Calculated properties

cubic diamond (C), N_i center, charge -1, no free-carrier scattering, 1e20 defects/cm³ by PBEsol (partly with r2SCAN force constants) + T-matrix and Boltzmann transport (remark: the same calculation in r2SCAN missed its lab check on dopants that give free carriers; from a small supercell, whose images affect the defect strongly) => mean phonon-defect scattering rate (4 THz) 0.18 ns⁻¹, mean phonon-defect scattering rate (6 THz) 1.1 ns⁻¹, mean phonon-defect scattering rate (8 THz) 5.9 ns⁻¹, mean phonon-defect scattering rate (12 THz) 62 ns⁻¹, mean phonon-defect scattering rate (16 THz) 110 ns⁻¹, mean phonon-defect scattering rate (24 THz) 89 ns⁻¹
alpha-Ga2O3, Ti_Ga center, charge +1, no free-carrier scattering, 1e20 defects/cm³ by r2SCAN + T-matrix and Boltzmann transport (remark: this method missed its lab check on dopants that give free carriers; the defect's scattering is probably a little low) => mean phonon-defect scattering rate (1.5 THz) 0.23 ns⁻¹, mean phonon-defect scattering rate (2 THz) 0.92 ns⁻¹, mean phonon-defect scattering rate (3 THz) 8.0 ns⁻¹, mean phonon-defect scattering rate (4 THz) 33 ns⁻¹, mean phonon-defect scattering rate (6 THz) 24 ns⁻¹, mean phonon-defect scattering rate (8 THz) 69 ns⁻¹
alpha-Al2O3 (space group R-3c), S on O's site, neutral, 1e20 defects/cm³ by r2SCAN + T-matrix and Boltzmann transport (remark: this method missed its lab check) => mean phonon-defect scattering rate (2 THz) 0.30 ns⁻¹, mean phonon-defect scattering rate (3 THz) 1.8 ns⁻¹, mean phonon-defect scattering rate (4 THz) 6.9 ns⁻¹, mean phonon-defect scattering rate (6 THz) 120 ns⁻¹, mean phonon-defect scattering rate (8 THz) 150 ns⁻¹, mean phonon-defect scattering rate (12 THz) 160 ns⁻¹
4H-SiC, O_i center, 4H polytype, neutral, 1e20 defects/cm³ by r2SCAN + T-matrix and Boltzmann transport (remark: this method missed its lab check; rough, as an atom is too loosely held to be harmonic; its structure depends on the supercell's size) => mean phonon-defect scattering rate (2 THz) 0.20 ns⁻¹, mean phonon-defect scattering rate (3 THz) 2.8 ns⁻¹, mean phonon-defect scattering rate (4 THz) 1.9 ns⁻¹, mean phonon-defect scattering rate (6 THz) 19 ns⁻¹, mean phonon-defect scattering rate (8 THz) 81 ns⁻¹, mean phonon-defect scattering rate (12 THz) 61 ns⁻¹
ZnInGaO4 (space group R3m), H_O center, ordered model, (1 Ga + 3 Zn)-coordinated O site, charge +1, no free-carrier scattering, 1e20 defects/cm³ by HSE06 (partly with r2SCAN force constants) + T-matrix and Boltzmann transport (remark: the same calculation in r2SCAN missed its lab check on dopants that give free carriers; the defect's scattering is probably a little low; the real, disordered material conducts heat much less well) => mean phonon-defect scattering rate (0.5 THz) 0.015 ns⁻¹, mean phonon-defect scattering rate (1 THz) 0.24 ns⁻¹, mean phonon-defect scattering rate (1.5 THz) 1.6 ns⁻¹, mean phonon-defect scattering rate (2 THz) 12 ns⁻¹, mean phonon-defect scattering rate (3 THz) 65 ns⁻¹, mean phonon-defect scattering rate (4 THz) 56 ns⁻¹
diamond cubic Si (space group Fd-3m), Gd_Si center, charge +1, Gd relaxed off the site, no free-carrier scattering, 1e20 defects/cm³ by HSE06 (partly with r2SCAN force constants) + T-matrix and Boltzmann transport (remark: the same calculation in r2SCAN missed its lab check on dopants that give free carriers; from a small supercell, whose images affect the defect strongly) => mean phonon-defect scattering rate (1 THz) 2.0 ns⁻¹, mean phonon-defect scattering rate (1.5 THz) 190 ns⁻¹, mean phonon-defect scattering rate (2 THz) 190 ns⁻¹, mean phonon-defect scattering rate (3 THz) 83 ns⁻¹, mean phonon-defect scattering rate (4 THz) 190 ns⁻¹, mean phonon-defect scattering rate (6 THz) 170 ns⁻¹
MgO (space group Fm-3m), vanadium substituting for Mg, neutral, 3 unpaired electrons, 1e20 defects/cm³ by r2SCAN + T-matrix and Boltzmann transport (remark: this method missed its lab check; leaves out scattering by the defect's spin or reorientation) => mean phonon-defect scattering rate (2 THz) 0.19 ns⁻¹, mean phonon-defect scattering rate (3 THz) 0.87 ns⁻¹, mean phonon-defect scattering rate (4 THz) 2.6 ns⁻¹, mean phonon-defect scattering rate (6 THz) 14 ns⁻¹, mean phonon-defect scattering rate (8 THz) 43 ns⁻¹, mean phonon-defect scattering rate (12 THz) 48 ns⁻¹
wurtzite ZnO, Hf_Zn center, charge +2, no free-carrier scattering, 1e20 defects/cm³ by PBEsol (partly with r2SCAN force constants) + T-matrix and Boltzmann transport (remark: the same calculation in r2SCAN missed its lab check on dopants that give free carriers; the defect's scattering is probably a little low; the change in the bonds probably reaches beyond the atoms calculated) => mean phonon-defect scattering rate (1.5 THz) 100 ns⁻¹, mean phonon-defect scattering rate (2 THz) 38 ns⁻¹, mean phonon-defect scattering rate (3 THz) 51 ns⁻¹, mean phonon-defect scattering rate (4 THz) 38 ns⁻¹
hexagonal GaN, Fe_Ga center, neutral, 5 unpaired electrons, 1e20 defects/cm³ by PBEsol (partly with r2SCAN force constants) + T-matrix and Boltzmann transport (remark: the same calculation in r2SCAN missed its lab check; leaves out scattering by the defect's spin or reorientation) => mean phonon-defect scattering rate (1 THz) 0.018 ns⁻¹, mean phonon-defect scattering rate (1.5 THz) 0.087 ns⁻¹, mean phonon-defect scattering rate (2 THz) 0.27 ns⁻¹, mean phonon-defect scattering rate (3 THz) 1.2 ns⁻¹, mean phonon-defect scattering rate (4 THz) 4.6 ns⁻¹, mean phonon-defect scattering rate (6 THz) 7.6 ns⁻¹
wurtzite AlN (space group P63mc), B_Al center, neutral, 1e20 defects/cm³ by PBEsol (partly with r2SCAN force constants) + T-matrix and Boltzmann transport (remark: the same calculation in r2SCAN missed its lab check) => mean phonon-defect scattering rate (2 THz) 0.093 ns⁻¹, mean phonon-defect scattering rate (3 THz) 0.55 ns⁻¹, mean phonon-defect scattering rate (4 THz) 2.0 ns⁻¹, mean phonon-defect scattering rate (6 THz) 13 ns⁻¹, mean phonon-defect scattering rate (8 THz) 61 ns⁻¹, mean phonon-defect scattering rate (12 THz) 120 ns⁻¹